Calculated properties

compound & symmetry & case & method & remark & result \\
\hline
2×1-reconstructed (100) face of germanium with one hydrogen atom chemisorbed on every dimer atom & - & band of the symmetric N-C stretch of CH3 bonded to N (3 modes per cell) at the reacting site after the step Ge-H* + Hf(NMe2)4 → Ge-Hf(NMe2)3* + HNMe2, in-plane cell area of 1.3 nm² & DFT-PBEsol & the product may have lower forms & mean length of the bonds involved in the stretch 1.446 Å \\
theta-Al₂O₃ & - & substitutional sulfur on the oxygen site adjacent to a missing oxygen atom, most stable configuration on the diffusion path & DD-r²SCAN & not checked against measurements & P_min (q = 0), lowest principal value of the elastic dipole tensor Pij (P > 0 for expansion) 6.9 eV; second-largest principal component of the elastic dipole tensor for charge state 0 (positive if the defect expands the lattice) 7.5 eV; largest eigenvalue of the defect force-dipole tensor at charge 0 (positive when the defect expands the lattice) 21.9 eV \\
decomposition of the SiH adsorbate to H and Si adatoms on platinum (111) & - & - & RPBE//rev-vdW-DF2 & - & intrinsic activation energy of the surface step, from the adsorbed reactant 0.83 eV \\
aqueous W-O scission with OH⁻ as the etching species (WO₂(OH)-OWO₂OH cluster for WO₃) & - & 1 M etchant, +3 explicit H2O, hydrolytic cleavage & r²SCAN-D4/SMD//B3LYP-D4 & this method missed its lab check; the vibrations don't confirm a saddle; includes the metal's uptake of water; the metal may hold too few waters; forms with a further bridge, which can be much lower, were left out & Gibbs energy of activation Δ‡G from separated reactants (tungsten–oxygen bond cleavage, T = 25 °C) -87.9 kJ mol⁻¹ \\
Si & - & substitutional technetium impurity, spin state with total moment 1 μB for defect charge 0 and 0 μB for defect charge -1 & r²SCAN + one-dimensional multiphonon theory with HSE06 coupling & other routes probably dominate; such values missed their lab check badly, and real capture can be far faster & direct nonradiative multiphonon hole capture cross section at T = 300 K, initial charge state -1 1.2e-20 cm² \\
an O vacancy with added Cl near the interface of amorphous La2O3 on amorphous SiO2 & - & 0.5 Å into the amorphous La2O3 from interface 1 & DFT-HSE06 & one site in one model; not checked against measurements & binding energy Eb referenced to an isolated Cl atom, positive for a bound state, with the defect charge unchanged at +1 3.92 eV; detachment energy of chlorine as a free atom when the Fermi level lies at midgap of amorphous La₂O₃ 3.70 eV \\
a single In adatom at an A step (with a square microfacet) of Rh(111) & - & - & transition-state theory on r²SCAN+rVV10 with PBEsol's prefactor & this method missed its lab check on barriers; the slab's magnetism may be an artefact & jump rate per path over the step edge to the lower terrace at 25 °C 8e+06 s⁻¹; jump rate per path over the step edge to the lower terrace at 100 °C 8.6e+07 s⁻¹; jump rate per path over the step edge to the lower terrace at 250 °C 1.3e+09 s⁻¹; jump rate per path over the step edge to the lower terrace at 400 °C 5.8e+09 s⁻¹ \\
(110) CuCl surface & - & ligand transfer Cl* + BBr3 → Br* + BClBr2, which hands Br to a top Cu atom (originally bonded to 3 Cl), surface area of 1.60 nm² per cell & r²SCAN+rVV10 & not checked against measurements; the whole slab distorted, so it may not be the real surface & energy of adsorption before the reaction step (negative if bound) -0.62 eV; ΔE from separated reactants to adsorbed products, prior to desorption -0.12 eV; energy change of reaction at infinite separation of reactants and products, using the lowest-energy form of the surface found -0.35 eV \\
adsorbate-free Ru(0001) & - & band of the skeletal bend at C bonded to two C, O and Ru (mixed with the rock of CH3 bonded to C; the 2nd highest in wavenumber of 4 such; one mode per cell) at the reacting site after the step Cu(acac)2 → Cu(acac)* + acac*, in-plane cell area of 1.0 nm² & r²SCAN+rVV10 & the product may have lower forms & fraction of the band's vibrational character from the assigned motion 23 % \\
4H-SiC & - & substitutional gallium on the silicon site adjacent to a missing carbon atom, 4H phase, charge state +1, on the C site coordinated by 4 Si at 1.89 Å and the Si site coordinated by 4 C at 1.89 to 1.90 Å & DFT-r2SCAN & such values missed their lab check & initial-state C 1s core-level binding-energy shift relative to the perfect crystal, averaged over 3 atoms 2.4 Å from the defect center 0.15 eV; initial-state C 1s core-level binding-energy shift relative to the perfect crystal, averaged over 4 atoms 3.2 Å from the defect center 0.69 eV; initial-state C 1s core-level binding-energy shift relative to the perfect crystal, averaged over 3 atoms 3.9 Å from the defect center 0.68 eV \\
hydroxylated (110) face of rutile SnO₂ with 4.7 terminal OH and 4.7 bridging OH per nm² & - & reaction O-H* + O-GaEt2* → (O)2GaEt* + C2H6 (later ligand exchange; following O-H* + GaEt3 → O-GaEt2* + C2H6; the grafted Ga is bonded to one O and one OH of the surface), A = 1.29 nm² per surface cell & transition-state theory on RPBE//r²SCAN+rVV10 & r2SCAN+rVV10 missed its lab check on barriers; a lower path may exist; other bonds change too; sensitive to the slab's thickness & lg(k/s⁻¹) at 100 °C -0.9; lg(k/s⁻¹) at 200 °C 1.9; lg(k/s⁻¹) at 300 °C 3.7; lg(k/s⁻¹) at 400 °C 4.9 \\
bare Al(111) & - & C atom (in CO; bonded to O, and to Al of the surface) of the adsorbed product of the step Ni(CO)4 → Ni(CO)3* + CO*, coverage 0.91 per nm² & RPBE ΔSCF on r²SCAN+rVV10 geometries & its lab check passed, but had no case like this; the product may have lower forms & C 1s binding energy (referenced to the Fermi level, calibrated to one measured line) 285.55 eV \\
a-InGaZnO₄ at a low density of 5.53 g/cm³ & - & In atom (bonded to 5 O; 2.53 Å from the defect) at interstitial H (charge +1; as a hydroxyl; nearest metals In at 2.5 Å, In at 2.6 Å, Ga at 2.9 Å, In at 3.2 Å and In at 3.5 Å) & LAK on r²SCAN geometries & such values missed their lab check, which had only other elements; a learned potential made the glass & ¹¹⁵In quadrupolar coupling constant C_Q 331 MHz \\
baddeleyite (ZrO₂) & - & substitutional carbon on the oxygen site adjacent to substitutional calcium on the zirconium site, charge -1, at a 3-fold site of O, C1 symmetry, atom: the defect's C, with 1 O and 2 Zr as neighbours & DFT-r2SCAN & - & on-site force constant along the stiffest axis (all other atoms fixed) 28.2 eV/Å²; intermediate principal value of the onsite force-constant tensor Φii (all other atoms clamped) 12.5 eV/Å²; on-site force constant along the softest direction (all other atoms fixed) 6.05 eV/Å² \\
ordered Hf₀.₅Zr₀.₅O₂ & Pc & substitutional aluminum on the hafnium site adjacent to substitutional tungsten on the hafnium site, polar orthorhombic phase, Hf and Zr in alternate (001) planes, charge +1, atom: W with 7 O at 1.84 to 2.24 Å, part of the defect & HSE06 ΔSCF on r²SCAN geometries & such values missed their lab check, which had only other elements & W 4f binding energy minus that of tungsten substituting for hafnium in charge state +2 -0.34 eV \\
interstitially dissolved H in the subsurface region of TiSi(210) terminated by Si and Ti & - & axes b < c < a, 1.0 H atoms/nm², most stable site 2.15 to 4.3 Å deep & r²SCAN+rVV10 on rescaled rev-vdW-DF2 geometries & the same calculation in rev-vdW-DF2 missed its lab check on pure metals & E_abs = E(host + H) − E(host) − ½ E(H₂, gas) 0.08 eV; relative energy vs. surface H 0.35 eV \\
alpha-As₂Se₃ & - & interstitial argon & DFT-HSE06 & the carriers may be the host's own; a lower state may be missing; this method missed its lab check & minimum stable charge state -2 e \\
neutral aqueous hydrolysis of WO₂(OH)–OWO₂OH (a cluster mimicking WO₃) at the W–O bond & - & pure-water hydrolysis, 6 explicit water molecules added & PBE0-D3(BJ)/SMD//B3LYP-D4 & this method missed its lab check; the metal has fewer neighbors than in many solids, so may react far more easily than its film; the metal may hold too few waters; ωB97M-V's barriers on metals are below measured ones; forms with a further bridge, which can be much lower, were left out & ΔG‡ at 25 °C (maximum rise in G from the reactants or any prior minimum) 45.6 kJ mol⁻¹; base-10 logarithm of the per-bond Eyring rate (s⁻¹) in neat water at 25 °C 4.8 \\
beta-Ga2O3 & C2/m & S on O's site, on the O site with 3 Ga neighbours at a mean 1.91 Å, net spin 0 μB at charge +2 and 1 μB at charge +1 & DFT-HSE06 & a lower electronic state was found; one charge is never the lowest (negative U); one vibration describes it poorly; the host also self-traps holes; such barriers missed their lab check, and real ones can be far lower & classical h⁺ capture barrier (CCD curve crossing, q_initial = +1) 0.10 eV \\
MgZnO₂ (Pmc2₁) with W replacing 3.12% of the Mg atoms, a dopant density of 6.6×10²⁰ cm⁻³ & - & ordered-alloy crystal, periodically repeated neutral dopant, fixed undoped r2SCAN cell, mirror-only (m) site, no spin–orbit coupling & TASK on r²SCAN geometries & the same calculation in HSE06 missed its lab check; another form is close in energy, and other methods may prefer it & optical (conductivity) effective mass of electrons in the a direction (undoped host, RBA, same carrier density) 0.446 m0; Drude optical mass parallel to b for the undoped host bands rigidly filled with the same number of conduction electrons 0.473 m0; free-carrier optical mass for light polarised along c (rigid-band host, equal electron concentration) 0.458 m0 \\
m-HfO₂ & - & substitutional indium on the hafnium site adjacent to substitutional lutetium on the hafnium site, total magnetization (μB): 1 for q = -1, 0 for q = -2, metastable minimum for q = -1 & DFT-r2SCAN & one charge is never the lowest (negative U); the pair isn't bound at some charges; depends on the cell's size; from an extrapolated curve; such values missed their lab check & ΔE_rel at q = -1, initial geometry q = -2 0.32 eV; Huang–Rhys factor in charge state -1, starting from the geometry of charge state -2 4.9 \\
S_O near the interface of monolayer MoS₂ capped with amorphous HfO₂ & - & z = 1.4 Å into a-HfO₂ (z = 0 at interface 2), bonding neighbors: 3 Hf & r²SCAN+rVV10 & one site in one model; a nearby site is lower; a lower state of another sort isn't counted; includes a wider rearrangement of the stack; its depth differs with its charge; the same calculation in HSE06 missed its lab check & spacing of the (q/q−1) and (q+1/q) charge transition levels, U_eff = ε(q/q−1) − ε(q+1/q), at q = +3 -0.83 eV \\
(0001)-oriented hexagonal La₂O₃ with a hydroxylated surface (OH coverage: 10.0 nm⁻²) & - & band of the Hf-O stretch of OH bonded to Hf and two La (mixed with the skeletal bend at La bonded to eight O; one mode per cell) at the reacting site after the step O-HfCl3* + H2O → O-HfCl2(OH)* + HCl (earlier: HfCl4 binds at O-H and loses Cl as HCl), in-plane cell area of 1.2 nm² & r²SCAN+rVV10 & one of several forms of this termination; the product may have lower forms & mean length of the bonds involved in the stretch 2.098 Å; interatomic force constant along the bond axis, from the Cartesian Hessian 7.4 eV/Å² \\
amorphous In-Zn-O with In:Zn = 1:2 & - & O atom (bonded to 2 In and 1 Zn; 3.11 Å from the defect) at an O vacancy holding one H (charge -1; as H on metal; the missing O was bonded to 4 Zn; nearest metals Zn at 1.7 Å, Zn at 1.7 Å, Zn at 1.9 Å, Zn at 2.3 Å and Zn at 3.2 Å) & LAK on r²SCAN geometries & such values missed their lab check; a learned potential made the glass; it may ionize in a larger cell; metals trap two of the electrons, and in HSE06 such forms are almost never as stable as charge +1 & C_Q (e²qQ/h) of ¹⁷O 4.79 MHz \\
RhSi & Pnma & vacancy-mediated calcium diffusion, substitutional on the Si site, paired with a Si vacancy, b < a < c setting & DFT-r2SCAN & this method missed its lab check; an upper bound & activation energy of diffusion at a fixed vacancy concentration 0.71 eV \\
interstitial hydrogen near the SiO₂-on-Si₀.₇₅Ge₀.₂₅(110) interface, Si₀.₇₅Ge₀.₂₅ strained to Si & - & z = 0.4 Å into a-SiO₂ (z = 0 at interface 1), nearest bonded atoms 1 Si at q = +1 and 1 Si at q = -1 & TASK & one site in one model; shallow levels aren't counted; its rebonding leaves an atom further out short of a bond & lowest-energy charge state with the Fermi level at the Si₀.₇₅Ge₀.₂₅ valence band edge 1 e; charge state with the lowest formation energy for EF at the CBM of Si₀.₇₅Ge₀.₂₅ -1 e \\
beta-Si₃N₄ & P6₃/m & substitutional magnesium on the silicon site adjacent to interstitial hydrogen, spin state with total moment 1 μB for defect charge -2 and 0 μB for defect charge -3 & DFT-HSE06 & one charge is never the lowest (negative U); it has rearranged away from the named sites; the pair isn't bound at some charges; one vibration describes it poorly; such values missed their lab check & Huang–Rhys factor in charge state -2, starting from the geometry of charge state -3 37; effective harmonic phonon energy of the q = -2 potential energy curve in the -2/-3 configuration coordinate diagram 50 meV; Huang–Rhys factor in charge state -3, starting from the geometry of charge state -2 19; effective harmonic phonon energy of the q = -3 potential energy curve in the -2/-3 configuration coordinate diagram 99 meV; PL band width W(0 K) for hole capture by the -3 state 0.59 eV \\
Se_As substitution at an As dangling-bond site (one As, one Ga and one In back-bond) near the Al₂O₃/As-terminated In₀.₅Ga₀.₅As(001) interface & - & interface 1 (Al₂O₃ on the upper As-terminated In₀.₅Ga₀.₅As(001) face), 0.9 Å into the In₀.₅Ga₀.₅As & DFT-HSE06 & one site in one model & net spin magnetic moment in charge state -2 0.00 μB; d_min of the Se atom (bond to Ga, q = -2) 2.407 Å; IAO-based partial atomic charge on Se at total charge -2 -0.34 e \\
In-Ga-Zn oxide (amorphous, 3:2:1 metal atomic ratio) & - & In atom (bonded to 5 O; 3.59 Å from the defect) at an O vacancy (charge 0; the missing O was bonded to 1 In and 2 Ga; nearest metals Ga at 1.5 Å, Ga at 1.7 Å, In at 2.7 Å, Ga at 3.3 Å and Zn at 3.6 Å) & HSE06 on r²SCAN geometries & such values missed their lab check, which had only other elements; a learned potential made the glass & ¹¹⁵In quadrupolar coupling constant C_Q -221 MHz \\
h-BN & P63/mmc & Al on B's site next to B on N's site, at the measured lattice, charge +1, spin 1/2, about Cs symmetry, nucleus: N with 3 B at 1.40 to 1.46 Å, 2.71 Å from the atom with the most spin, mean of 2 alike & r²SCAN on HSE06 geometries & in a test radical the isotropic part was over 25% off the all-electron value & ¹⁴N isotropic hyperfine coupling constant 2.53 MHz; axial part b of the ¹⁴N hyperfine interaction (A∥ = a_iso + 2b) 2.29 MHz \\
initially bare TiN(100), after adding 8.4 O per nm² & - & one impact of a neutral 25 eV Ar atom, incident along the normal, aimed at a point 0.1 Å from the highest Ti atom, on a line that passes 0.10 Å from Ti at the top and 1.90 Å from O 0.2 Å above the top, slab at 0 K & r²SCAN molecular dynamics & not checked against measurements; one trajectory, not a mean & final kinetic energy of the scattered Ar atom 2.61 eV; kinetic energy of reflected argon normalised to its impact energy (E/E0) 10.5 %; outgoing angle of the reflected argon atom with respect to the surface normal 17 deg; lab-frame scattering angle of reflected Ar w.r.t. its incident direction 163 deg \\
homogeneous gas-phase protolytic reaction between Ga(C₂H₅)₃ and CH₃CH₂OH producing Ga(CH₃CH₂O)(C₂H₅)₂ and C₂H₆ & - & - & CCSD(T)//ωB97X-D3(BJ) & - & reaction enthalpy ΔHr (298 K) -94.5 kJ mol⁻¹ \\